| Crystal | Case | Functional | Remark | Bond length N-Al [Å] | Bond length N-C (to the adsorbate) [Å] |
|---|---|---|---|---|---|
| clean AlN(10-10) slab | surface N atom (bonded to Al, and to C of the adsorbate; 1.9 Å above the adsorbate-free surface's top heavy atom) beside reacted W(CO)6 (split into C6O5W (on Al and N) and O (on Al)), coverage 1.08 per nm² | r2SCAN+rVV10 | other products may be lower | 1.88 | 1.18 |